First-principles data

Sc5InN6 in P2/m, #10 by GGA-PBE -> calculated widest gap near the Fermi level 0.555 eV, calculated gap between filled and empty levels 0.555 eV
HgGeBr3Cl3, 2D slab by PBE+D3 (remark: doubtful) -> ionization potential 6.9 eV
InGaNAs in P3m1, #156, (11-20) slab, film thickness 5.6 Å by GGA-PBEsol -> electron affinity 4.7 eV
NiCu2 in Fm-3m, #225, (111) slab, film thickness 9.3 Å by MEAM (force field) -> surface energy 0.9 J/m2
GeBiSbTe4, 2D slab by LDA (remark: doubtful) -> electron affinity 5.0 eV
Si2GeC in P-4m2, #115 by GGA-PBE (remark: doubtful: it includes the strain energy of another functional's geometry) -> energy of mixing from SiC and SiGe in the F-43m structure 429.4 meV/atom
Mg5Al3 in Amm2, #38 by GGA-PBE -> density of states within about 0.4 eV of the Fermi level 0.431 states/eV per atom
WMoO6 in Pmn21, sheet, 2 layers by HSE06@PBE -> ionization potential 10.0 eV
AlB2-type ZrB2 by LDA -> density of states within about 0.4 eV of the Fermi level 0.104 states/eV per atom
Li2PbMgP2O8 in P-3, #147, N-for-O substitution (N_{O}) (2-fold site), N doping level: 12.5% by HSE06@PBE -> calculated widest gap near the Fermi level 2.544 eV, calculated gap between filled and empty levels 1.843 eV, net spin moment of the cell 1 μB, largest spin moment on one atom 0.289 μB
Cs2SnBr3I3 in Fmm2, S substituting for I (site 2 of 2), 16.7% S by WC -> net spin moment of the cell 1 μB, largest spin moment on one atom 0.301 μB
TaNbRe2Si8 in P-1, #2 by GGA-PBE -> mean distance from Ta to its 10 nearest neighbours 2.651 Å